{"formula": "Ge-I", "case": "V_Ge-Fᵢ complex, at the measured lattice, charge -1, spin 1, about Cs symmetry, nucleus: Ge with 4 Ge at 2.45 to 2.48 Å, 6.68 Å from the atom with the most spin, mean of 2 alike", "xc": "HSE06", "remark": "the ground state is unsure; probably depends on the cell's size; the isotropic part lacks core polarization", "smallest-magnitude principal value of the ⁷³Ge hyperfine tensor [MHz]": -7.15, "⁷³Ge principal hyperfine coupling constant of intermediate magnitude [MHz]": -7.39, "⁷³Ge A-tensor eigenvalue of largest magnitude [MHz]": -8.91}
{"formula": "wurtzite AlN", "sg": "P63mc", "case": "Ge on Al's site next to Mg on Al's site, charge +1, spin 1/2, about Cs symmetry, nucleus: Al with 4 N at 1.87 to 1.91 Å, 1.91 Å from the atom with the most spin, mean of 2 alike", "xc": "r²SCAN on HSE06 geometries", "²⁷Al CQ [MHz]": 5.13, "site spin magnetisation (Voronoi-cell integration) [electrons]": -0.004}
{"formula": "isolated slab with 6 metal-atom layers built from bulk P21/c Hf₀.₅Zr₀.₅O₂ in the (001) orientation", "case": "Hf and Zr in alternate planes, 2×1 cell, bare, doped with 2 Sc for Hf and 1 O vacancy per 53 Å² cell, dopants in the second cation layer at the face with the lower vacuum level before doping", "xc": "one-shot HSE06 on r²SCAN+rVV10 orbitals and geometries", "remark": "the same calculation in r2SCAN+rVV10 missed its lab check", "dopant segregation energy referenced to the mid-film site, negative when segregation is favored [eV per Sc]": -0.197}
{"formula": "cubic Y2O3", "sg": "Ia-3", "case": "Ca on Y's site next to Hf on Y's site, in its lowest form at each charge", "xc": "r2SCAN", "remark": "not checked against measurements", "relaxation volume (charge state -1, electron reservoir at the VBM) [Å3]": -3.1, "Ω_rel for q = -1 with EF at the conduction-band minimum [Å3]": -7.4}
{"formula": "reaction Ru(EtCp)2* → Ru(cyclo[C(CHCH3)CHCHCHCH])(EtCp)* + H* on Al-terminated RuAl(100) precovered with 1.2 (EtCp) per nm²", "case": "1.61 nm² cell", "xc": "r²SCAN+rVV10//rev-vdW-DF2", "remark": "the same calculation in rev-vdW-DF2 missed its lab check on clean surfaces' barriers; the layer rearranges into a higher form than its reference, and a lower one may exist; the search may have missed a lower arrangement of the layer", "activation energy (Ea) relative to the adsorbed reactant state [eV]": 1.74, "saddle-point energy with respect to the gaseous reactant [eV]": 1.01, "change in transition-state energy from the clean surface, with both energies relative to the gas [eV]": 0.57}
{"formula": "Pd(111) bearing 1.0 terrace Cl per nm²", "case": "etch step *Pd + *Cl → PdCl(g) (the Pd is an adatom, and takes Cl from the terrace), 1.05 nm² cell", "xc": "transition-state theory on RPBE//r²SCAN+rVV10", "remark": "not checked against measurements; its electronic state is in doubt; the products lie above the transition state; the saddle may be that of another motion", "log10 of the first-order rate constant k (s⁻¹) for crossing the barrier at 25 °C": 10.8, "log10 of the first-order rate constant k (s⁻¹) for crossing the barrier at 250 °C": 11.5, "log10 of the first-order rate constant k (s⁻¹) for crossing the barrier at 600 °C": 11.8}
{"formula": "amorphous In-Ga mixed oxide with a molar In-to-Ga ratio of 2:1", "case": "Ga atom (neighbours O at 1.82, 1.82, 1.85 and 1.95 Å; nearest metal In at 3.04 Å; 3.04 Å from the defect) at interstitial H (charge +1; as a hydroxyl; nearest metals In at 2.5 Å, In at 2.5 Å, In at 2.6 Å, In at 2.9 Å and Ga at 3.0 Å)", "xc": "LAK on r²SCAN geometries", "remark": "such values missed their lab check; a learned potential made the glass", "⁷¹Ga C_Q [MHz]": -25.8, "asymmetry parameter η of the electric field gradient tensor": 0.73}
{"formula": "ZB GaAs", "case": "Be_Ga-V_As complex, charge 0, Cs symmetry, local vibrational mode: the highest of 3", "xc": "r2SCAN", "KE(defect Be)/KE(mode)": 0.93, "KE(As)/KE(mode) for As at 2.21 Å from defect Be (higher ratio of 2 such atoms)": 0.03, "proportion of the vibrational mode's kinetic energy carried by an As neighbour 2.21 Å away from the Be of the defect (lesser share of 2 such neighbours)": 0.03, "vibration angle of the defect's Be atom from a ⟨110⟩ direction [deg]": 1}